We ran r²SCAN on cubic Sr6Sn2N in Fm-3m, #225 and found that its formation enthalpy is -0.8 eV per atom.

We ran r2SCAN+rVV10 on Sr3Ag8TiNb3O13 in C2 and found that its formation enthalpy is -2.3 eV per atom.

We ran PBEsol on Cu7Ge2 in P-62m and found that its formation enthalpy is 0.0 eV per atom.

We ran r2SCAN+U on CrRhF6 in R32 and found that its formation enthalpy is -2.4 eV per atom.

We ran r²SCAN on orthorhombic LuAgMg4S6 in Fddd, #70 and found that its formation enthalpy is -1.6 eV per atom.

We ran revTPSS on CrVN2 in P-3m1 and found that its formation enthalpy is -0.9 eV per atom.

We ran r²SCAN on trigonal AgGeSbSe3 in P3_1, #144 and found that its formation enthalpy is -0.2 eV per atom.

When YHS in P-6m2 is calculated with r²SCAN, the formation enthalpy is -1.8 eV per atom.

Measurements on Na2S3 (phase not stated) find a formation enthalpy of -103.4 kcal/mol (298 K). We ran r2SCAN+rVV10 on orthorhombic sodium trisulfide in Cmcm, #63 and found that its formation enthalpy is -0.8 eV per atom.

When trigonal Ba5Hf2W2O15 in P-3m1, #164 is calculated with r²SCAN, the formation enthalpy is -3.2 eV per atom.

We ran rev-vdW-DF2 on monoclinic diboron tetrafluoride in P2_1/c, #14 and found that its formation enthalpy is -2.4 eV per atom.

We ran r²SCAN on orthorhombic Mo4TcSiB2 in Fmm2, #42 and found that its formation enthalpy is -0.4 eV per atom.

When tetragonal InAlSb2 in P-4m2, #115 is calculated with r2SCAN+rVV10, the formation enthalpy is -0.2 eV per atom.

When tetragonal Li2GeP2 in I-42d, #122 is calculated with r2SCANh, the formation enthalpy is -0.5 eV per atom.

We ran r2SCAN+rVV10 on tetragonal Ag2MgSnS4 in I-4, #82 and found that its formation enthalpy is -0.7 eV per atom.

We ran r²SCAN on Cs2MgCl4 in Fd-3m and found that its formation enthalpy is -2.2 eV per atom.

We ran LDA on rhombohedral Al3B4 in R-3m, #166 and found that its formation enthalpy is 0.0 eV per atom.

We ran r²SCAN on AlSi4As in Pmn21 and found that its formation enthalpy is -0.2 eV per atom.

When KAg3Au2 in P6/mmm is calculated with r²SCAN, the formation enthalpy is -0.1 eV per atom.

We ran r²SCAN on tetragonal HfTaW2C in P4/mmm, #123 and found that its formation enthalpy is -0.3 eV per atom.

When trigonal AgBi5Te2 in P-3m1, #164 is calculated with r2SCAN+rVV10, the formation enthalpy is -0.1 eV per atom.

When trigonal Zn3SbTe2 in P3m1, #156 is calculated with r2SCAN+rVV10, the formation enthalpy is -0.3 eV per atom.

We ran r²SCAN on cubic Cu3Ga3Al4 in Im-3m, #229 and found that its formation enthalpy is 0.0 eV per atom.

In the lab, MgZn2 (P63/mmc) shows a formation enthalpy of -32.7 kJ/mol (MgZn2 type (C14), 298 K). We ran r²SCAN on C14 MgZn2 and found that its formation enthalpy is -0.2 eV per atom.